Computed values

When a (010) slab of orthorhombic cobalt chromium arsenide CoCrAs₂ (Pmn2₁) (t_film = 10.7 Å) is calculated with r²SCAN, the work function φ is 4.79 eV. When the point defect Co_Ge in Cu3Au-type Mn₃Ge (1/8 substitution) is calculated with GGA-PBEsol (remark: doubtful), the DOS within ~0.4 eV of EF is 1.142 states/eV per atom, the spin polarization ratio near the Fermi energy is 40.49 %, the M_tot per cell is 35.01 μ_B and the maximum spin magnetic moment on a single atom is 1.834 μ_B. When a (100) slab of orthorhombic Al₂GaPAs₂ (Immm) (t_film = 3.6 Å) is calculated with vdW-DF3-opt2, the IP is 5.08 eV. When the point defect Te_S (site 2 of 3) in monoclinic Cd₆Pb₂S₃Se₅ (Cm) (1/6 substitution) is calculated with N12-SX, the computed largest gap near EF is 1.034 eV and the computed energy gap between occupied and unoccupied states is 1.034 eV. We ran HSEsol on orthorhombic SnCdAsSb (I2₁2₁2₁) (remark: doubtful: the cell isn't fully relaxed) and found that its computed energy gap between occupied and unoccupied states is 0.130 eV. We ran HISS on a (010) slab of monoclinic niobium vanadium oxide NbVO₅ (P2₁/m) (t_film = 7.4 Å) and found that its CBM depth below vacuum is 4.50 eV. We ran r²SCAN+D3(BJ) on orthorhombic Hg₃BeTe₂S₂ (Amm2) and found that its mean atomic volume is 26.7 Å³/atom. When a (110) slab of monoclinic Sn₄Pb₂S₃Se₃ (P2/m) (t_film = 10.8 Å) is calculated with GGA-PBEsol, the CBM depth below vacuum is 4.36 eV. When tetragonal TiZrGe₂O₈ (I4̄) is calculated with GGA-PBEsol, the G_VRH is 75.45 GPa, the isotropic Young's modulus in the Voigt–Reuss–Hill (VRH) scheme is 203.0 GPa, the alloy formation enthalpy from the I41/a parent compounds ZrGeO₄ and TiGeO₄ is 16.47 meV per atom, the ν (Hill average) is 0.345, the vL (polycrystal) is 7.441 km s⁻¹ and the polycrystalline shear wave velocity is 3.618 km s⁻¹. We ran HISS+SOC on a sheet of Tl2ZrBr6 (R-3) (3 layers) and found that its computed min. direct gap is 4.054 eV. We ran r²SCAN+rVV10 on a neutral Sr vacancy in Sr2CoCuP2 (P-6m2) (24-atom cell) (remark: doubtful) and found that its M_tot per cell is 6.999 μ_B. We ran PBEsol+DMFT on tetragonal Nb-Al-Co compound NbAlCo₂ (I4̄m2) and found that its largest persistent d-electron local moment in the paramagnet is 0.153 μ_B, its maximum instantaneous local moment of a d shell is 1.747 μ_B and its quasiparticle mass renormalisation is 1.264. We ran r²SCAN0 on the point defect S_O in monoclinic IrRb₂O₂F₄ (C2/m) (1/8 substitution) and found that its computed energy gap between occupied and unoccupied states is 2.961 eV, its M_tot per cell is 4 μ_B and its maximum spin magnetic moment on a single atom is 0.752 μ_B. When rhombohedral Ba-Ni-Cu compound BaNiCu₂ (R3̄m) is calculated with PET-OMat-S (machine-learned potential), the elastic constant C44 is 8.44 GPa and the ν (Hill average) is 0.337. When a neutral Pd vacancy (next to 10 Pd and 2 Pt) in Pt2Pd7 (P-31m) (27-atom cell) is calculated with HLE17, the DOS within ~0.4 eV of EF is 1.686 states/eV per atom. When the point defect Fe_V (site 2 of 3) in orthorhombic vanadium boride V₅B₆ (Cmmm) (1/20 substitution) is calculated with r²SCAN, the DOS within ~0.4 eV of EF is 0.362 states/eV per atom, the spin polarization ratio near the Fermi energy is -0.30 %, the M_tot per cell is 2.746 μ_B and the maximum spin magnetic moment on a single atom is 2.349 μ_B. We ran GGA-PBEsol on the point defect V_Hf× in orthorhombic hafnium titanium nickel germanide Hf₂TiNi₄Ge₄ (Immm) (33 atoms per supercell) and found that its DOS within ~0.4 eV of EF is 0.553 states/eV per atom. When the point defect Liᵢ× in orthorhombic scandium gold oxide ScAuO₃ (Cmmm) (30 atoms per supercell) is calculated with r²SCAN+rVV10, the M_tot per cell is 1 μ_B and the maximum spin magnetic moment on a single atom is 0.490 μ_B. When orthorhombic Au-Zn-Ga compound Au₇Zn₂Ga₂ (Imm2) is calculated with r²SCAN+SOC, the computed VBM–CBM gap is 0.00 eV. When In3GaAl2As2Sb4 (P1) is calculated with MS2 (remark: doubtful: it includes the strain energy of another functional's geometry), the alloy formation enthalpy from the Cm parent compounds Ga₂AlAsSb₂ and In₂AlAsSb₂ is -0.132 meV per atom. When a neutral Ga vacancy (site 1 of 6) in Ga6P3As2Sb (Pmm2) (24-atom cell) is calculated with DD-PBE0, the computed largest gap near EF is 0.631 eV and the computed energy gap between occupied and unoccupied states is 0.000 eV. We ran HSE06 on the point defect Ni_Mg in MgGeO₃ ilmenite (1/8 substitution) (remark: doubtful: it includes the strain energy of another functional's geometry) and found that its substitutional energy is 2.81 eV. We ran HSE06 on hexagonal Pu₂O₃ (remark: doubtful) and found that its computed VBM–CBM gap is 0.00 eV. When monoclinic AgNCO (P2₁/m) is calculated with vdW-DF-cx, the computed largest gap near EF is 3.180 eV and the computed energy gap between occupied and unoccupied states is 3.180 eV.